r2SCAN meta-GGA run on In-doped cubic ZnS (F-43m) with 6.25% of the Zn sites substituted (1.6×10²¹ cm⁻³), neutral dopants in a periodic supercell, undoped r2SCAN lattice parameters, without SOC (remark: not checked against measurements; its carriers are neither clearly free nor bound) finished: calculated majority-spin in-gap impurity band centroid above the valence band edge = 2.57 eV, calculated offset from the valence band maximum to the bottom of the majority-spin in-gap dopant band = 2.16 eV, calculated majority-spin in-gap impurity band maximum above the valence band edge = 2.63 eV, occupancy of the majority-spin in-gap impurity band = 97 %, degree of localisation on In of the majority-spin impurity band in the gap = 44 %, projection of the spin-up (majority) in-gap impurity band onto the atoms adjacent to In = 43 %
TASK on r2SCAN geometries run on silicon-doped P6₃mc AlN with 1.39% substitution on the aluminum sublattice (6.7×10²⁰ dopant atoms/cm³), periodic charge-neutral dopants, lattice of the undoped crystal from r2SCAN, site point group m, no spin-orbit coupling (remark: not checked against measurements; another form is close in energy, and other methods may prefer it) finished: calculated majority-spin in-gap impurity band centroid above the valence band edge = 4.59 eV, calculated offset from the valence band maximum to the bottom of the majority-spin in-gap dopant band = 4.52 eV, calculated majority-spin in-gap impurity band maximum above the valence band edge = 4.62 eV, occupancy of the majority-spin in-gap impurity band = 100 %, degree of localisation on Si of the majority-spin impurity band in the gap = 20 %, projection of the spin-up (majority) in-gap impurity band onto the atoms adjacent to Si = 32 %